| Formula | Symmetry | Theory | Remark | Electron effective mass m* [m0] |
|---|---|---|---|---|
| Sc7InO12 | Pm, #6 | vdW-DF2 | - | 1.69 |
| Y2Se3 | R-3c, #167 | LDA (VWN) | - | 0.86 |
| KNaMg2Sn4O10F2 | C2/m, #12 | r²SCAN | - | 0.44 |
| NaHg2AlS4 | I-42m, #121 | OFR2 | - | 0.16 |
| NaCuAsO4 | I-4, #82 | HSE | doubtful | 7.72 |
| Rb2BaSrI6 | R3, #146 | r²SCAN | - | 0.36 |
| Ba3GeO5 | P-43m | r²SCAN | - | 0.41 |
| KBaP | F-43m, #216 | SCAN | - | 0.27 |
| CsMgCuSe2 | Cmme, #67 | GGA-PBEsol | - | 0.37 |
| Hf2GePtS8 | C2/m, #12 | GGA-PBEsol | doubtful | 0.38 |
| AgAl3As2Te2 | P-4m2 | GGA-PBEsol | - | 0.38 |
| Fr2AsOCl3F2 | Cm, #8 | r²SCAN | doubtful: two programs disagree under PBEsol | 0.86 |
| CdB2ZrS3O3 | P1 | GGA-PBEsol | - | 1.39 |
| Ca2TeH2 | I4/mmm, #139 | GGA-PBEsol | - | 0.41 |
| RaAuTeF | P4/nmm, #129 | EV93 | - | 0.34 |
| Hf2Ir2BiSb | P-4m2, #115 | DFT-LDA | - | 0.09 |
| Sr2AgAs | R-3m | GGA-PBEsol | - | 0.22 |
| LiHfIrSn | F-43m | AM05 | - | 6.30 |
| Ga4BSb5 | I-4m2, #119 | MGGAC | - | 0.17 |
| K3TeO4Cl | P-43m, #215 | MVS | - | 0.73 |
| BaHgSe2 | Amm2, #38 | DFT-LDA | - | 0.42 |
| In3Ga3Sb2As3P | Cm, #8 | HSE | - | 0.04 |
| LaYCu2O2Te2 | P4mm, #99 | r²SCAN | - | 1.53 |
| ZrSn2O6 | P-31m, #162 | r²SCAN | - | 0.40 |
| Ca2MgS3 | P-3m1 | DFT-LDA | - | 0.44 |
| Cs2RbI3 | P-3m1, #164 | GGA-PBEsol | - | 0.33 |
| Al6PAs4Sb | Pmm2, #25 | r²SCAN | - | 0.34 |
| In2SSe2 | C2/m, #12 | r2SCAN+D3(BJ) | - | 0.58 |
| YInSe2 | R-3m, #166 | r²SCAN | - | 0.70 |
| Cs2KI3 | P-3m1, #164 | DFT-LDA | - | 0.30 |
| Mg2CdZnTe4 | P3m1, #156 | GGA-PBEsol | - | 0.11 |
| Ca2Sn3PbTe6 | C2 | GGA-PBEsol | doubtful: it relaxed to a cell whose proportions differ from the given one's by over 8% | 0.13 |